| compound | symmetry | theory | B<sub>0</sub> [GPa] |
|---|---|---|---|
| AgMgScSn | Pmmm, no. 47 | DFT-r2SCAN | 72 |
| GeMn<sub>2</sub>Se<sub>4</sub> | I-4, no. 82 | r2SCAN+rVV10 | 39 |
| In<sub>8</sub>La<sub>2</sub>Mg | P4/mmm, no. 123 | DFT-r2SCAN | 50 |
| La<sub>4</sub>PtSe<sub>2</sub>Te | P2/m, no. 10 | r2SCAN+rVV10 | 66 |
| CaMg2Zn3 | P63/mmc | DFT-r2SCAN | 47 |
| Ir<sub>3</sub>La<sub>2</sub>PtSi<sub>4</sub> | P-4m2, no. 115 | DFT-r2SCAN | 173 |
| BaCo<sub>2</sub>O<sub>8</sub>P<sub>2</sub> | P2<sub>1</sub>/c, no. 14 | r2SCAN+U | 65 |
| Ag<sub>2</sub>Au<sub>7</sub>In<sub>2</sub> | Immm, no. 71 | DFT-r2SCAN | 117 |
| Ge<sub>2</sub>W | I4/mmm, no. 139 | DFT-r2SCAN | 191 |
| Ag<sub>8</sub>Al<sub>2</sub>Sn | C2/m, no. 12 | DFT-r2SCAN | 99 |
| NNb<sub>3</sub>Ta | P2/m, no. 10 | DFT-r2SCAN | 222 |
| AsLa<sub>5</sub>NSb<sub>2</sub> | P4/mmm, no. 123 | r2SCAN+rVV10 | 69 |